Q: What does HSEsol give for cubic YPd<sub>2</sub>Sn [Fm-3m] (at 5 GPa) (remark: without LO-TO splitting)?
A: The maximum zone-center phonon frequency (no LO-TO splitting) is 190 cm-1.

Task: estimate the SevenNet-0 (machine-learned potential) result for rhombohedral Hg<sub>3</sub>ZnSTe<sub>3</sub> [R3m] (+1.2% (11-20) biaxial strain).
Answer: strain energy per atom 0.220 meV per atom and average in-plane normal stress (+ tensile, − compressive) 0.571 GPa

Q: What does DFT (LDA) give for rhombohedral Pb<sub>2</sub>CdSnTe<sub>4</sub> [R-3m]?
A: The volume per atom is 30.5 Å^3/atom.

Q: What does DFT-PBEsol give for monoclinic K<sub>2</sub>NaH<sub>2</sub>F [Cm]?
A: The static dielectric constant ε<sub>0</sub> is 21.3.

Q: What does optB86b-vdW give for IrRhPt10 [I4/mmm] (+1.5% biaxial strain in the (001) plane)?
A: The DOS within ~0.4 eV of E<sub>F</sub> is 1.510 states/eV per atom.

Q: What does DFT-r2SCAN give for tetragonal Li<sub>2</sub>MgGeTe<sub>4</sub> [I-4] (+2% (001) biaxial strain)?
A: The out-of-plane strain ε<sub>⊥</sub> for the (001) orientation is -2.711 %.

Task: estimate the DFT-HSE06 result for hexagonal BaRh<sub>3</sub>B<sub>2</sub> [P6/mmm] (+2% (0001) biaxial strain).
Answer: theoretical band gap E<sub>g</sub> 0.00 eV

Task: estimate the DFT-r2SCAN result for rhombohedral CuCNTe [R3m].
Answer: bulk modulus B<sub>0</sub> 40 GPa

Task: estimate the PET-MAD-S 1.6 (machine-learned potential) result for trigonal Ca<sub>2</sub>Ag<sub>3</sub> [P-3m1].
Answer: second-order elastic constant C<sub>44</sub> 20.75 GPa, Poisson's ratio (Hill) 0.368, v<sub>L</sub> (polycrystal) 2.559 km s⁻¹, v<sub>t</sub> (polycrystal) 1.170 km s⁻¹ and θ<sub>D</sub>^el 131.1 K

Task: estimate the DFT-HSE06 result for tetragonal Ba<sub>2</sub>CrVSO<sub>5</sub> [I4mm] (with the lattice vectors of Ba<sub>2</sub>CrNbSO<sub>5</sub>).
Answer: theoretical band gap E<sub>g</sub> 1.48 eV

Task: estimate the DFT-PBEsol result for rhombohedral Be<sub>3</sub>Zn<sub>2</sub>Te<sub>5</sub> [R3m].
Answer: ΔH<sub>f</sub> -0.34 eV per atom

Q: What does TM give for orthorhombic Hf<sub>3</sub>Rh<sub>6</sub>Zn<sub>2</sub>Ga [Immm]?
A: The DOS within ~0.4 eV of E<sub>F</sub> is 0.450 states/eV per atom.

Task: estimate the PET-OMat-S (machine-learned potential) result for kesterite Ag<sub>2</sub>ZnSiS<sub>4</sub> (remark: without LO-TO splitting).
Answer: maximum zone-center phonon frequency (no LO-TO splitting) 470 cm-1

Q: What does DFT-PBEsol give for tetragonal V<sub>7</sub>Mo [I4/mmm]?
A: The theoretical band gap E<sub>g</sub> is 0.00 eV.

Task: estimate the DFT-r2SCAN result for rhombohedral Pb<sub>3</sub>Sn<sub>2</sub>S<sub>5</sub> [R-3m].
Answer: min. optical phonon freq. at Γ (imag. as negative) -56.25 cm-1

Task: estimate the DFT-PBEsol result for tetragonal B<sub>3</sub>N<sub>2</sub>P [I-4m2] (remark: doubtful).
Answer: hole effective mass (harmonic mean over directions) 0.271 m₀

Q: What does DFT-PBEsol give for ZrPt2O6 [P-31m] (remark: without LO-TO splitting)?
A: The maximum zone-center phonon frequency (no LO-TO splitting) is 735 cm-1.

Task: estimate the DFT-r2SCAN result for monoclinic Mg<sub>2</sub>Cd<sub>2</sub>Hg<sub>2</sub>TeS<sub>5</sub> [C2] (-1.5% [010] uniaxial strain).
Answer: min. optical phonon freq. at Γ (imag. as negative) 18.11 cm-1

Task: estimate the DFT-PBEsol result for Ti2NbIr [Ama2].
Answer: min. optical phonon freq. at Γ (imag. as negative) 121.6 cm-1, total EPC strength λ 0.653 and mean free path l<sub>e</sub> of conduction electrons at 300 K 2.339 nm

Task: estimate the DFT-r2SCAN result for tetragonal Co<sub>2</sub>ZrGe<sub>2</sub> [I4/mmm] (+0.8% (110) biaxial strain).
Answer: a 3.799 Å, unit-cell edge length c 10.06 Å, D<sub>calc</sub> 8.103 g/cm^3, average nearest-neighbor distance 2.423 Å, distance from zirconium to the closest atom in its first coordination shell 2.938 Å and longest Zr bond length in the first coordination shell 3.152 Å

Q: What does DFT (LDA) give for orthorhombic Au<sub>2</sub>TeS [Cmc2<sub>1</sub>]?
A: The DOS within ~0.2 eV of E<sub>F</sub> is 0.298 states/eV per atom.

Q: What does DFT (LDA) give for orthorhombic RuIr<sub>2</sub>Zn<sub>6</sub>Pd<sub>3</sub> [Cmmm] (remark: doubtful: it includes the strain energy of another functional's geometry)?
A: The ΔH<sub>f</sub> is -0.32 eV per atom.

Task: estimate the DFT-PBEsol result for Ni3InAl2 [P4/mmm].
Answer: electrical resistivity at 300 K 6.6 micro-ohm cm

Q: What does DFT-PBEsol give for NbTiGe [I4/mmm]?
A: The DOS within ~0.2 eV of E<sub>F</sub> is 0.642 states/eV per atom, the G<sub>Hill</sub> is 79.02 GPa, the Young's modulus E in the Hill approximation is 205.1 GPa, the second-order elastic constant C<sub>11</sub> is 233.0 GPa, the second-order elastic constant C<sub>12</sub> is 151.6 GPa and the second-order elastic constant C<sub>13</sub> is 108.7 GPa.

Q: What does MACE-MPA-0 (machine-learned potential) give for rhombohedral Na<sub>2</sub>CrSnI<sub>6</sub> [R3] (remark: without LO-TO splitting)?
A: The maximum zone-center phonon frequency (no LO-TO splitting) is 137 cm-1.

Task: estimate the r2SCAN+SOC result for NbW2Pd3 [P4/mmm].
Answer: DOS within ~0.2 eV of E<sub>F</sub> 0.622 states/eV per atom

Task: estimate the PBEsol+D3(BJ) result for tetragonal Mg<sub>5</sub>SeTe<sub>4</sub> [I-4m2].
Answer: θ<sub>D</sub>^el 190.6 K

Task: estimate the PET-MAD-S 1.6+D3(BJ) (machine-learned potential) result for rhombohedral CdHgZn<sub>2</sub>Se<sub>4</sub> [R3m].
Answer: min. optical phonon freq. at Γ (imag. as negative) 21.86 cm-1, lattice thermal conductivity at 300 K, averaged over x, y and z 1.061 W/m·K, κ<sub>L</sub> (⊥ c, 300 K) 1.418 W/m·K, κ<sub>ph</sub> ∥ c at 300 K 0.348 W/m·K and average κ<sub>L</sub> at 300 K (isotopically pure) 1.085 W/m·K

Q: What does DFT-HSE06 give for orthorhombic KC [Immm]?
A: The theoretical E<sub>g</sub> (direct) is 4.548 eV.

Q: What does rVV10 give for hexagonal Mo<sub>2</sub>Se<sub>3</sub>Te [P-6m2] (remark: doubtful)?
A: The electron effective mass m* is 0.78 m₀.

Q: What does DFT-r2SCAN give for rhombohedral Zr<sub>2</sub>CAs [R3m] (with the lattice vectors of Ti<sub>2</sub>CAs)?
A: The basal-plane ρλ is 11.10 10⁻¹⁶ Ω m² and the c-axis resistivity–mean free path product is 7.907 10⁻¹⁶ Ω m².

Task: estimate the mBEEF result for Hf4Nb4InGa [Cmmm].
Answer: theoretical band gap E<sub>g</sub> 0.00 eV